Simulation summary

With PBEsol, we obtain for Au3Ag4 (Immm) a density of states within about 0.2 eV of the Fermi level of 0.264 states/eV per atom.